DFT results

With r2SCAN+rVV10, we obtain for the otherwise bare (10-10) surface of β-Si3N4 with 13.6 Cl adatoms per nm² (cell area 1.32 nm²) (remark: a rebuilt layer, which a real surface needn't reach) a ⟨q_Bader⟩, added Cl, CN_Si = 1 of -0.78 e and a r(Cl-Si), average bond length for added Cl atoms bonded to 1 Si of 2.029 Å.

With DFT (r2SCAN), we obtain for 1T-titanium(IV) selenide (r²SCAN geometry) (remark: without dispersion, so weakly bound layers or chains may lie too far apart; it has a gap, or nearly one, in some functional, so may be no metal; the lattice has imaginary phonons at 295 K in one or more functionals) a ballistic conductance per unit area across the (0001) plane of 0.0292 ×10¹⁵ S/m², a ballistic conductance per unit area across the (10-10) plane of 0.102 ×10¹⁵ S/m², a ballistic conductance per unit area across the (11-20) plane of 0.102 ×10¹⁵ S/m² and a ballistic conductance per unit area across the (10-11) plane of 0.0936 ×10¹⁵ S/m².

With ωB97M-V without VV10//ωB97X-D3(BJ), we obtain for gaseous Ti(C5Me5) (name: (pentamethylcyclopentadienyl)titanium) (remark: not checked against measurements; a ground state's spin is unsure) a mean static electronic polarisability of 30.3 Å^3.

Calculations on an O atom (bonded to 3 In and 2 Zn; to 2 In and 2 Zn without the defect; 3.49 Å from the defect) at an O vacancy (charge 0; the missing O was bonded to 3 In and 2 Zn; nearest metals In at 1.5 Å, Zn at 2.2 Å, Zn at 2.3 Å, In at 2.6 Å and In at 2.6 Å) in amorphous In-Zn oxide (In:Zn = 1:5) with HSE06 on r2SCAN geometries (remark: such values missed their lab check; a learned potential made the glass) yield a NQCC C_Q for ¹⁷O of 2.71 MHz.

Calculations on hydroxylated rutile SnO2(110), with 4.7 terminal OH and 4.7 bridging OH per nm², after replacing 2.3 OH per nm² by F (cell area 1.29 nm²) with r2SCAN+rVV10 (remark: sensitive to the slab's thickness) yield a broken backbonds per supercell of 0.0.

Calculations on the gas-phase ligand exchange SiH3N(CH3)2 + AlH(CH3)2 → SiH4 + Al(N(CH3)2)(CH3)2 with transition-state theory with Eckart tunneling on CCSD(T)//ωB97X-D3(BJ) (remark: not checked against measurements; overstated, as the saddle lies below the reactants) yield a log10 rate constant (cm3 molecule-1 s-1, 100 °C, high-P limit) of -10.4, a log10 rate constant (cm3 molecule-1 s-1, 200 °C, high-P limit) of -11.5, a log10 rate constant (cm3 molecule-1 s-1, 300 °C, high-P limit) of -12.3 and a log10 rate constant (cm3 molecule-1 s-1, 400 °C, high-P limit) of -12.7.

With HSE06+rVV10 on r2SCAN+rVV10 geometries, we obtain for one Rh atom on free-standing graphene with a divacancy rebuilt as three pentagons and three heptagons (remark: the same calculation in r2SCAN+rVV10 missed its lab check) a binding energy at the global-minimum site with respect to the free atom, positive if bound of 2.70 eV, an energy at the top of the pass-through barrier, relative to the atom far from the sheet of 1.00 eV, an energy at the most stable site relative to an adatom on the pristine sheet of -1.43 eV and an energy at the through-sheet saddle point with respect to an adatom on the defect-free sheet of 2.27 eV.

With r2SCAN+rVV10, we obtain for a polar o-phase (Pca21) Hf0.5Zr0.5O2 (001) film with 6 layers of metal ions and vacuum on both sides (polar axis c, Hf and Zr in alternate planes, with 1 × (O added as a peroxide) on each face per 26 Å² cell, faces named by its polarization as cut) (remark: not checked against measurements; the film left that phase as it relaxed, and what it became depends on the search) a mean bond length of peroxide O bound to 2 cations (at the polarization's negative face) of 2.20 Å and a mean Bader charge of peroxide O bound to 2 cations (at the polarization's negative face) of -0.69 e.

With CCSD(T)//PBE0-D3(BJ), we obtain for the gas-phase reaction HfBr4 + NH3 → HfBr3(NH2) + HBr (remark: not checked against measurements) a heat of reaction at 298 K (ΔH, negative if exothermic) of 73.9 kJ/mol.

Calculations on polar orthorhombic (Pca21) Hf0.5Zr0.5O2 (film orientation (001), biaxial strain +3%, alloy model: one Hf16Zr16O64 SQS, domain state: single, tensor axes: 1 = long axis, 3 = P direction from the fluorite reference) with DFT-PBEsol (remark: not checked against measurements) yield a piezoelectric tensor element e33 of -2.46 C/m2, a piezoelectric tensor element e31 of -3.84 C/m2, a piezoelectric tensor element e32 of -2.28 C/m2, a piezoelectric tensor element e15 of -0.79 C/m2 and a piezoelectric tensor element e24 of 0.39 C/m2.

Calculations on the homogeneous gas-phase silylation step Ni(CH2CHCH2)2 + SiH4 → Ni(CH2CHCH2)(SiH3) + CH3CHCH2 with ωB97M-V//ωB97X-D3(BJ) (remark: not checked against measurements) yield a heat of reaction ΔH at 298 K of 94.3 kJ/mol, a ΔG_rxn (100 °C, 1 bar) of 69.8 kJ/mol, a ΔG_rxn (200 °C, 1 bar) of 63.4 kJ/mol, a ΔG_rxn (300 °C, 1 bar) of 57.1 kJ/mol and a ΔG_rxn (400 °C, 1 bar) of 50.9 kJ/mol.

Calculations on a 2-atom Ag cluster on bare θ-TaN(0001), ending in Ta (lowest form found, unreacted with the surface) with r2SCAN+rVV10 (remark: this method missed its lab check; the program warned about an electronic state; the slab's magnetism may be an artefact) yield a binding energy per atom relative to isolated adatoms (positive = bound) of -0.01 eV, an energy to remove one atom from the cluster as an isolated adatom of -0.02 eV, a per-atom energy with the bulk metal as zero of -0.30 eV and an average binding energy per atom of the supported cluster, free-atom reference (positive = bound) of 3.47 eV.

With DFT (r2SCAN), we obtain for an O atom (bonded to 1 In, 1 Ga and 1 Zn; 2.69 Å from the defect) at interstitial H (charge +1; as a hydroxyl; nearest metals Ga at 2.4 Å, Zn at 2.5 Å, Zn at 2.6 Å, Zn at 2.8 Å and Ga at 2.9 Å) in amorphous In-Ga-Zn oxide (In:Ga:Zn = 1:1:2) (remark: such values missed their lab check; a learned potential made the glass; the sign means little, as η is near 1) a NQCC C_Q for ¹⁷O of 3.65 MHz and a quadrupole asymmetry parameter η of 0.98.

With B2GP-PLYP-D3(BJ)//ωB97X-D3(BJ), we obtain for the gas-phase dissociative electron attachment e⁻ + Hf(NMe2)(OEt) → Hf(NMe2) + OEt⁻ (remark: not checked against measurements) an E_th (thermochemical, 0 K) of 3.66 eV.

With DFT (r2SCAN), we obtain for an O atom (bonded to 3 In and 1 Ga; 3.63 Å from the defect) at interstitial H (charge +1; as a hydroxyl; nearest metals Ga at 2.4 Å, Ga at 2.5 Å, In at 2.6 Å, In at 2.9 Å and In at 3.1 Å) in amorphous indium gallium oxide with an atomic In:Ga ratio of 1:2 (remark: such values missed their lab check; a learned potential made the glass) a NQCC C_Q for ¹⁷O of 2.74 MHz and a quadrupole asymmetry parameter η of 0.65.

With harmonic transition-state theory on r2SCAN+rVV10//rev-vdW-DF2, we obtain for cleavage of bromine from surface-bound SiBr2I2, with SiBrI2 and Br both staying adsorbed, on Mo3Si(110) terminated by silicon (remark: the same calculation in rev-vdW-DF2 missed its lab check on barriers; no saddle, and the path may rise further) a base-10 logarithm of the forward reaction rate constant in s⁻¹ at 200 °C of 10.0, a base-10 logarithm of the forward reaction rate constant in s⁻¹ at 300 °C of 10.5, a base-10 logarithm of the forward reaction rate constant in s⁻¹ at 400 °C of 10.8, a log10(k_rev/s⁻¹) at 300 °C, per site at unit coverages of 6.2 and a log10 of the reaction probability per gas-surface collision at 300 °C of 0.0.

Calculations on a shorted capacitor of wurtzite Al0.67Sc0.33N (0001) between Pt(111) electrodes (8 cation planes thick, ordered alloy with zigzag chains of the rarer cation, fcc Pt strained to fit the film, abrupt single-domain model, with 2/3 N added for each outermost cation at its top interface) with RPBE on r2SCAN+rVV10 geometries (remark: not checked against measurements; an electrode reconstructed) yield a difference in electron barrier height averaged over both contacts (upward minus downward polarisation) of -0.21 eV and an areal energy difference ΔE/A (polarised up minus polarised down) of -0.45 J m⁻².

With ωB97M-V//PBE0-D3(BJ), we obtain for the gas-phase reaction Nb(OiPr)5 → Nb(OH)(OiPr)4 + propene (remark: not checked against measurements) a heat of reaction at 298 K (ΔH, negative if exothermic) of 68.3 kJ/mol, a Gibbs free energy of reaction at 298 K and 1 bar of 15 kJ/mol, a Gibbs free energy of reaction at 500 K and 1 bar of -24 kJ/mol and a Gibbs free energy of reaction at 700 K and 1 bar of -63 kJ/mol.

Calculations on the gas-phase ion-pair formation e⁻ + SnHMe → SnMe⁺ + H⁻ + e⁻ with ωB97M-V//ωB97X-D3(BJ) (remark: not checked against measurements) yield an E_th (thermochemical, 0 K) of 8.55 eV.

With DFT-PBEsol, we obtain for tantalum trialuminide (space group #139) (D022 structure, in tension along [001], other stresses relaxed) a true stress at 15% elongation of 27.5 GPa.

Calculations on the gas-phase reaction Ge(OMe)4 + NH3 → Ge(NH2)(OMe)3 + MeOH with CCSD(T)//PBE0-D3(BJ) (remark: not checked against measurements; the barrier from the reactants' complex may be much higher) yield a one-step enthalpic barrier at 298 K, measured from the isolated reactants of 74.2 kJ/mol.

With ωB97M-V//ωB97X-D3(BJ), we obtain for bond cleavage in gaseous RhF6⁻ yielding RhF5⁻ and a neutral F atom (remark: not checked against measurements; far from the other functionals) a 0 K dissociation energy of 2.43 eV.

With HSE06 on r2SCAN geometries, we obtain for β-Ga2O3 (C2/m) with 5.56% Br occupancy of the O sublattice (N_Br = 3.2×10²¹ cm⁻³) (periodic array of neutral dopants, site beside 3 Ga (1 of them tetrahedral), at the undoped r2SCAN lattice, no spin-orbit coupling) (remark: not checked against measurements; forms that distort the whole host were lower) a mean energy of the Br p level in the valence band (above the valence band edge) of -0.16 eV, a bottom of the Br p level in the valence band (above the valence band edge) of -0.39 eV, a top of the Br p level in the valence band (above the valence band edge) of -0.05 eV, a filling of the Br p level in the valence band of 100 % and a share on Br of the Br p level in the valence band of 32 %.

With r2SCAN+rVV10//rev-vdW-DF2, we obtain for the reaction Ti(NH2)F3* → Ti(NH2)F2* + F* on N/Ti-terminated TiN(100) (remark: the same calculation in rev-vdW-DF2 missed its lab check) an energy barrier for the surface reaction from the adsorbed initial state of 2.06 eV.